Simulation summary

According to transition-state theory on CCSD(T)//PBE0-D3(BJ), the gas-phase reaction AlMe3 + H2S → AlMe2(SH) + CH4 (remark: not checked against measurements; the barrier from the reactants' complex may be much higher) has a log10 of the rate per molecule in s⁻¹ under 100 Pa of the co-reactant (200 °C) of -0.4, a log10 of the rate per molecule in s⁻¹ under 100 Pa of the co-reactant (300 °C) of 0.2 and a log10 of the rate per molecule in s⁻¹ under 100 Pa of the co-reactant (400 °C) of 0.6.
According to transition-state theory on PBE0-D3(BJ), the gas-phase reaction Rh(Me-amd)3 + NH3 → Rh(NH2)(Me-amd)2 + HMe-amd (Me-amd: N,N'-dimethylacetamidinato) (remark: not checked against measurements; the saddle lies below the separated products; the reactants first form a complex; the barrier from the reactants' complex may be much higher) has a log10 of the rate per molecule in s⁻¹ under 100 Pa of the co-reactant (200 °C) of -4.5, a log10 of the rate per molecule in s⁻¹ under 100 Pa of the co-reactant (300 °C) of -2.1 and a log10 of the rate per molecule in s⁻¹ under 100 Pa of the co-reactant (400 °C) of -0.4.